At the DFT-PBEsol level, SrLaPd₂As₂ (space group No. 44) (remark: doubtful) shows an energy of mixing from LaPdAs and SrPdAs in the P63/mmc structure of -6.612 meV/atom.
At the DFT-r2SCAN level, a neutral P-on-Ga antisite (site 1 of 2) in famatinite-type InGa3P4 (space group I-42m) (32-atom cell) (remark: doubtful) shows a net spin moment of the cell of 0.216 μB and a largest spin moment on one atom of 0.031 μB.
At the PET-OMat-S (machine-learned potential) level, Y₉ZrIn₆ (space group No. 2) (near configuration) shows an interaction energy of the pair (negative for attraction) of -0.193 eV.
Measurements on CdO (Fm-3m) find a mean surface energy of 0.5 J/m² (rough surface enthalpy from heat of dissolution of powder, heat of solution calorimetry). At the r2SCAN+D4 level, the (001) surface of CdO (space group Fm-3m) (21.2 Å film) shows a surface energy of 0.92 J/m2.
According to DFT-HSE06, the (10-10) surface of Nb2RuAl3 (space group P63/mmc) (8.9 Å film) has a work function of 4.05 eV.
Experiment gives TaSe2 (2H, P63/mmc) a band gap of 0 eV (a metal, no gap). According to HSE12s, 1T-tantalum(IV) selenide (space group No. 164) has a computed band gap of 0.00 eV.
According to DFT-HSE06, Ca substituting for Ag in AgCu2PS4 (space group Pmn21) (1 in 4) has a computed widest gap near the Fermi level of 1.241 eV and a computed gap between filled and empty levels of 0.000 eV.
According to DFT-PBEsol, Sb_Si in AuAg₂SiSe₄ (space group No. 121) (1 out of 4) has a density of states within about 0.4 eV of the Fermi level of 0.438 states/eV per atom.
At the DFT (LDA) level, a (11-20) film of NiCuAl3 (about 8 Å thick, with In for the outermost Al) shows a computed band gap of 0.00 eV.
According to DFT-HSE06, Rh₂Ga₂Ge (space group No. 164) has a density of states within about 0.4 eV of the Fermi level of 0.387 states/eV per atom.
At the DFT-PBEsol level, a (100)-oriented film of CoSe₂ (cobalt diselenide) (thickness: approx. 9 Å) shows a density of states within about 0.2 eV of the Fermi level of 0.614 states/eV per atom.
According to DFT-r2SCAN, Rh_Mn× in MgMn₂Rh₃ (space group No. 123) (24-site supercell, all Δμ = 0 relative to the elemental phases) has a formation energy of 1.40 eV.
At the DFT-r2SCAN level, Co_Nb× in NbCoAs (space group No. 62) (24-atom simulation cell) shows a density of states within about 0.4 eV of the Fermi level of 0.522 states/eV per atom, a spin polarisation near the Fermi level of 0.87 %, a net spin moment of the cell of 7.444 μB and a largest spin moment on one atom of 1.727 μB.
At the BEEF-vdW level, V_Hg× (next to 4 Te) in Cd₂Hg₂STe₃ (space group No. 25) (32-site supercell, all Δμ = 0 relative to the elemental phases) (remark: doubtful: it includes the strain energy of another functional's geometry) shows a formation energy of 0.52 eV.
According to DFT-r2SCAN, a (112̄0)-oriented surface of Ag₄Al₃ (space group No. 166) (d_slab = 4.3 Å) has a work function of 4.33 eV.
According to DFT-PBEsol, a (110)-oriented surface of Sr₂Sc₂O₅ (space group No. 12) (d_slab = 7.7 Å) has an ionization energy of 3.91 eV.
At the DFT-PBEsol level, Sc₂AgAuSn₂S₈ (space group No. 44) shows a formation energy of -0.89 eV/atom.
At the PET-MAD-S 1.6 (machine-learned potential) level, V_Pt× (site 1 of 3) in Sr₂Pt₄Zn₃Ga (space group No. 115) (30-site supercell, all Δμ = 0 relative to the elemental phases) shows a formation energy of 1.42 eV.
At the rev-vdW-DF2 level, a (101̄0)-oriented surface of Y₃Ag₂Al (space group No. 164) (d_slab = 17.5 Å) shows a density of states within about 0.2 eV of the Fermi level of 0.849 states/eV per atom.
At the r2SCAN+SOC level, a neutral H interstitial in BaPd2Al5 (space group Immm) (32-atom cell) shows a density of states within about 0.4 eV of the Fermi level of 0.292 states/eV per atom.
According to DFT-r2SCAN, CdAg₅Al₁₀ (space group No. 44) (middle pair) (remark: doubtful) has a density of states within about 0.4 eV of the Fermi level of 0.352 states/eV per atom.
At the DFT-HSE06 level, a (100)-oriented surface of Eu₂CN₂Cl₂ (space group No. 12) (d_slab = 14.2 Å) shows an electron affinity of 1.06 eV.
At the PET-OMat-S (machine-learned potential) level, Cu₄Al (space group No. 87) shows a formation energy of -0.15 eV/atom.
According to MACE-MPA-0+D3(BJ) (machine-learned potential), V_Sn× (4-fold site) in Sn₂GeSi₃N₈ (space group No. 160) (28-site supercell, all Δμ = 0 relative to the elemental phases) has a formation energy of 5.72 eV.